Calculated properties

- pair of neutral Cu and W atoms in vacuum, lowest state found, referenced to the free atoms: scalar-relativistic r²SCAN (remark: not checked against measurements) interaction potential at an internuclear distance of 0.8 Å 414.3 eV, interaction potential at an internuclear distance of 0.9 Å 242.9 eV
- InGaZnO$_{4}$ (space group R3m) doped with 3.1×10²¹ cm⁻³ Se on 6.25% of the O sites, crystal with Ga and Zn in separate layers, periodic array of neutral dopants, site beside 1 Ga and 3 Zn, at the undoped r2SCAN lattice, site symmetry 3m, no spin-orbit coupling: LAK on r²SCAN geometries (remark: not checked against measurements; another form is close in energy, and other methods may prefer it; the valence band edge is ill-defined) calculated mean energy of the Se p level in the gap (above the valence band edge) 0.17 eV, calculated bottom of the Se p level in the gap (above the valence band edge) -0.33 eV, calculated top of the Se p level in the gap (above the valence band edge) 0.65 eV, in-gap Se p-level filling 100 %, share on Se of the Se p level in the gap 30 %
- the gas-phase dissociative electron attachment e⁻ + Pd(O2CH) → Pd⁻ + O2CH: CCSD(T)//ωB97X-D3(BJ) (remark: not checked against measurements) thermodynamic energy threshold E$_{thr}$ at 0 K 2.62 eV
- surface reaction C5H4(C2H5)* + O* → cyclo[C(CHCH$_{3}$)CHCHCHCH]* + OH* on the (110) facet of Mo: optB88-vdW//rev-vdW-DF2 (remark: the same calculation in rev-vdW-DF2 missed its lab check) activation barrier from reactants adsorbed at infinite separation 1.19 eV
- PtNbSi (Pnma), r2SCAN-optimized geometry with lattice parameters b < a < c: DFT (r2SCAN) average Fermi velocity 3.36 ×10⁵ m/s
- SiI adsorbate on the Ni/Si-terminated NiSi(111) facet: rev-vdW-DF2 (remark: this method missed its lab check) formation energy w.r.t. SiH$_{4}$(g) + HI(g) + H$_{2}$(g) -2.00 eV
- gas-phase reaction Zn(iPr-amd)(C2H5) → ZnH(iPr-amd) + C2H4, iPr-amd: N,N'-diisopropylacetamidinate: ωB97M(2)//PBE0-D3(BJ) (remark: not checked against measurements) molar reaction enthalpy at 298 K 101.1 kJ/mol
- an isolated pair of neutral Sn and Ta atoms, lowest electronic state found, relative to the separate atoms: scalar-relativistic MP2 (remark: not checked against measurements; lacks spin-orbit coupling, which matters here) interaction potential at an internuclear distance of 1.1 Å 178.7 eV, interaction potential at an internuclear distance of 1.2 Å 117.0 eV, interaction potential at an internuclear distance of 1.3 Å 76.72 eV, interaction potential at an internuclear distance of 1.4 Å 50.28 eV, interaction potential at an internuclear distance of 1.5 Å 32.89 eV, interaction potential at an internuclear distance of 1.8 Å 7.811 eV
- Si(100)-(2×1), with one Cl on each dimer atom, etch step (*Si)SiCl3 → *SiCl + SiCl2(g) (SiCl2 leaving; once the site has reacted with 2 Cl2; Ge in place of one of the site's Si neighbours), 1.18 nm² cell: r²SCAN+rVV10 (remark: includes the strain of a crowded layer) r(Si-Cl) at the TS, bond formed 2.21 Å, Si-Cl separation at the saddle point (bond broken in the reaction) 3.08 Å, Si–Si distance at the saddle point, bond broken by the reaction 2.83 Å, lower bound on the imaginary-mode wavenumber of the transition state 60 cm⁻¹
- reactant complex of the gas-phase reaction Ru(chd)(CO)2 + Si(OH)2(OSiH3)2 → RuH(OSi(OH)(OSiH3)2)(chd)(CO)2, singlet; second reactant: a molecular model of a geminal silanol; surface modeled: silica; chd: 1,3-cyclohexadiene: ωB97X-D3(BJ) r_H–O (bond cleaved in the reaction) 0.96 Å, Mayer bond order for the hydrogen–oxygen bond that undergoes cleavage in the reaction 0.93, Ru-H internuclear distance for the bond formed in going from reactants to products 5.04 Å, Mayer bond order (MBO) of the Ru–H bond created during the reaction 0.00, Ru-O internuclear distance for the bond formed in going from reactants to products 4.30 Å, Mayer bond order (MBO) of the Ru–O bond created during the reaction 0.00
- gas-phase dissociation GaMe(OH2) → GaMe + H2O: CCSD(T)//ωB97X-D3(BJ) (remark: not checked against measurements) 0 K bond dissociation energy 0.18 eV
- gaseous InMe(SH), name: methyl(sulfanyl)indium: ωB97M-V//ωB97X-D3(BJ) energy change on structural relaxation of the cation after vertical ionization -0.99 eV, ΔE$_{relax}$ (anion, neutral geometry → anion geometry) -0.44 eV
- InCl3 adsorbed on bare RuAl(110), coverage 1.00 per nm², reacted: split into InCl (on Ru) and 2 × Cl (on Al and Ru), 2 In-Cl bonds opened: r²SCAN+rVV10 E$_{ads}$,nl (nonlocal dispersion part of the adsorption energy) -0.63 eV
- bixbyite In2O3 (Ia-3), C on O's site next to a vacancy of O, in the lowest form on its migration path: DFT (r2SCAN) (remark: depends on the cell's size; a rival form or path lies close; not checked against measurements) Ω$_{rel}$ at q = 0 8.6 Å³
- gas-phase reaction Si(nPr)Cl3 + H2O → Si(nPr)Cl2(OH) + HCl: ωB97M(2)//PBE0-D3(BJ) enthalpy change of the reaction at 298 K -15.9 kJ/mol
- amorphous InGaZnO4 of low density (4.75 g/cm³), O atom (bonded to 3 In and 1 Ga; 2.96 Å from the defect) at an O vacancy (charge 0; the missing O was bonded to 3 In; nearest metals In at 1.8 Å, In at 1.9 Å, In at 2.3 Å, Ga at 3.2 Å and Zn at 3.6 Å): HSE06 on r²SCAN geometries (remark: such values missed their lab check; a learned potential made the glass) ¹⁷O QCC (C_Q) 1.05 MHz